First-principles data

bare Ir(111), surface Ir atom (bonded to 9 Ir, and to Cl of the adsorbate; level with the adsorbate-free surface's top heavy atom; one of 4 alike) beside the adsorbed product of the step BCl3 → BCl2* + Cl*, coverage 0.98 per nm² by PBEsol ΔSCF on r2SCAN+rVV10 geometries (remark: its lab check passed, but had no case like this; the product may have lower forms) -> Ir 4f7/2 core-level binding energy (CLBE, Fermi-level reference, aligned to one measured peak) 60.50 eV, Ir 4f7/2 binding energy shift relative to the substrate peak -0.31 eV